Task: estimate the r2SCAN+D3(BJ)-ATM result for CdMg₇S₅Se₃ [P3m1].
Answer: mean electronic dielectric constant ε_∞ 4.131, long-wavelength refractive index n_∞ averaged over polarisation directions 2.032 and n_e − n_o -0.001